Computed values

1. Ga2PbTe4 (No. 66): r2SCAN theoretical energy gap 1.0 eV
2. F8MgO2TaV (No. 8): HSE06+D3(BJ) formation energy per atom -3.1 eV per atom